First-principles data

- C10H4Bi2S2 in P21/c: HSE06+D3(BJ) (remark: doubtful: the cell isn't fully relaxed) average volume per atom 14 Å³ per atom